Calculated properties

reaction Ni(CH2CHCH2)(Cp)* → Ni(CH2CHCH)(Cp)* + H* on Si-terminated NiSi2(111) precovered with 5.2 I per nm², 1.15 nm² cell by optB88-vdW//rev-vdW-DF2 (remark: the same calculation in rev-vdW-DF2 missed its lab check on clean surfaces' barriers; the barrier may be too high, as the path starts above the reactants' lowest state; the barrier may be too low, as DFT didn't follow the whole path; any barrier to entering the layer is left out) => transition-state level on the energy profile, with the gas-phase reactant as zero -0.25 eV
otherwise H-covered Si(001)-2×1, reaction C3H7* → H* + C3H6(g) (β-hydride elimination; the group's β H atom goes to the Si atom that bore the alkyl) at the two atoms of one dimer (Si-C3H7 and Si-H), 2.36 nm² cell by HSE06-D3(BJ)//r²SCAN+rVV10 with a CCSD(T) cluster correction (remark: not checked against measurements) => energy barrier 3.47 eV, reverse barrier height measured from the adsorbed product state 2.16 eV
non-crystalline Ga-Zn oxide of metal composition Ga:Zn = 1:1, Zn atom (bonded to 4 O; 3.32 Å from the defect) at interstitial H (charge -1; as H on metal; nearest metals Zn at 1.6 Å, Zn at 1.8 Å, Ga at 3.1 Å, Ga at 3.2 Å and Zn at 3.3 Å) by HSE06 on r²SCAN geometries (remark: such values missed their lab check; a learned potential made the glass; usually not the lowest form at this charge) => ⁶⁷Zn NQCC (C_Q) 32.6 MHz
Si2CN4 in Aea2, interstitial titanium atom, with the pure elements as reservoirs by rev-vdW-DF2 with HSE06 band edges (remark: a lower state may be missing; not checked against measurements) => formation energy with the Fermi level at midgap 0.44 eV, equilibrium charge state for a mid-gap Fermi level 0.00 e
elementary step MoO2I2* → MoOI2* + O* on NH-covered Mo(110) with 10.7 preadsorbed NH per nm², 1.12 nm² cell by harmonic transition-state theory on RPBE//rev-vdW-DF2 (remark: the layer rearranges into a higher form than its reference, and a lower one may exist; the saddle has no imaginary mode on a rigid slab; may be too fast, as any rise to the separated fragments isn't counted) => log10 k_fwd (s⁻¹) at 200 °C 7.9, log10 k_fwd (s⁻¹) at 300 °C 8.7, log10 k_fwd (s⁻¹) at 400 °C 9.2
RhSi in Pnma by PBEsol on r²SCAN geometries => formation energy from the elements -0.9 eV per atom; vs observed: RhSi (P213): formation enthalpy -122.17 kJ/mol
SiO2, recoiling Si atom, α-quartz structure, bonded to 4 O, 180-atom cell at 0 K, kicked about 3° off [11-20], 56° from pointing at a bonded neighbour, on a line that passes 0.3 Å from the Si atom 4.9 Å ahead by r²SCAN molecular dynamics (remark: this method missed its lab check in oxides; from the kinematics of one head-on collision with a free atom) => threshold H ion energy for any lasting displacement damage 256 eV, threshold He ion energy for any lasting displacement damage 78.3 eV, threshold B ion energy for any lasting displacement damage 42.6 eV, threshold F ion energy for any lasting displacement damage 35.5 eV, threshold Ar ion energy for any lasting displacement damage 35.3 eV, threshold As ion energy for any lasting displacement damage 43.1 eV
beta-Ga2O3 in C2/m, Pd on Ga's site, charge -1, spin 1, on the Ga site with 6 O at a mean 2.00 Å, about Cs symmetry, nucleus: O with 2 Ga at 1.80 to 1.89 Å and 1 Pd at 2.16 Å, 2.16 Å from the atom with the most spin, mean of 2 alike by PBEsol on HSE06 geometries => ¹⁷O isotropic hyperfine coupling constant -37.4 MHz, A_dip(¹⁷O) (A∥ = A_iso + 2A_dip) -9.65 MHz, ¹⁷O CQ 4.56 MHz, N↑ − N↓ in the atom's Voronoi cell 0.121 electrons
amorphous 2:3:1 indium-gallium-zinc oxide, Ga atom (bonded to 4 O; 2.89 Å from the defect) at interstitial H (charge +1; as a hydroxyl; nearest metals Zn at 2.3 Å, Ga at 2.6 Å, In at 2.6 Å, In at 2.7 Å and Ga at 2.9 Å) by HSE06 on r²SCAN geometries (remark: such values missed their lab check; a learned potential made the glass; the sign means little, as η is near 1) => nuclear quadrupole coupling constant C_Q of ⁷¹Ga 18.8 MHz
the gas-phase insertion TaH3Cp2 + GeH2 → TaH2(GeH3)Cp2 by ωB97M-V//ωB97X-D3(BJ) => Eckart tunnelling factor κ at 100 °C for the highest TS 1, Eckart tunnelling factor κ at 200 °C for the highest TS 1, Eckart tunnelling factor κ at 300 °C for the highest TS 1, Eckart tunnelling factor κ at 400 °C for the highest TS 1
a-Hf2Si2O5N2, reaction Hf-O + H2 → Hf-H + H-O of one molecule with one Hf-O bond, at one 2.11 Å bond picked as typical, with the attacked Hf bonded to 4 O and 2 N, and the leaving O to 1 Si and 2 Hf at angles of 97° and 100° to the bond by r²SCAN+rVV10 (remark: a learned potential made the glass; other bonds change too; the search may have missed a lower form) => zero-point energy correction to the reaction energy (relative to the free gas and the empty glass) 0.28 eV
SiO2 on the polar faces of 4H-SiC, C atom (bonded to 1 H at 1.08 Å and 3 Si at 1.86 to 1.87 Å; bonded to the added H; 3.9 Å into the 4H-SiC from the interface at the Si face (0001) of 4H-SiC) at a Si vacancy with added 3 H (charge 0; spin moment 1 μB; 3.1 Å into the 4H-SiC from the interface at the Si face (0001) of 4H-SiC) in a stack by PBEsol ΔSCF on HSE06 geometries (remark: atoms' shifts narrowly missed their lab check; one small model of the interface) => C 1s binding energy shift due to initial-state effects, relative to the line averaged over the 4H-SiC interior before the defect is introduced -0.32 eV, C 1s CLS, final-state part (ref. mean line inside defect-free 4H-SiC) 0.26 eV
the gas-phase addition Mo((CH3)3CN)2Cl2 + N2H4 → Mo((CH3)3CNH)((CH3)3CN)(NH2NH)Cl2 by r²SCAN-D4//ωB97X-D3(BJ) (remark: not checked against measurements) => ΔH of reaction at 298 K -68.3 kJ/mol
polar orthorhombic (Pca21) Hf0.5Zr0.5O2 with Ce on 12.5% of the cation sites, (111) film at -2% biaxial strain, one quasi-random Hf14Zr14Ce4O64 cell, uniform polarization reversal with the polar and spacer layers swapping roles by DFT-r2SCAN (remark: the same calculation in r2SCAN+rVV10 missed its lab check; real films switch at far lower fields) => intrinsic coercive field from the maximum slope of the switching path, forward 6.3 MV/cm, intrinsic coercive field for backward switching, from the steepest slope of the energy path 3.8 MV/cm
bare Ir(111) surface, N atom (bonded to 2 C and Hf; one of 2 alike) of intact adsorbed Hf(NEtMe)4, coverage 0.63 per nm² by PBEsol ΔSCF on r²SCAN+rVV10 geometries (remark: its lab check passed, but had no case like this) => N 1s core-level binding energy (CLBE, Fermi-level reference, aligned to one measured peak) 397.44 eV
4H-SiC, carbon-on-silicon antisite defect complexed with the silicon vacancy, on the hexagonal site of Si and the hexagonal site of Si, net spin 1 μB at charge +1 and 0 μB at charge 0 by DFT-HSE06 (remark: the same atoms are lower as another defect; may be a broken-symmetry spin state; the spin is unsure) => transition level ε(+1/0) measured from the VBM 0.41 eV, donor ionization energy (+1/0) 2.73 eV